| crystal | symmetry | method | total-energy difference E − E_P3m1 [meV/atom] |
|---|---|---|---|
| 4H-SiC | P63mc | non-SCC DFTB (tight binding) | 3.42 |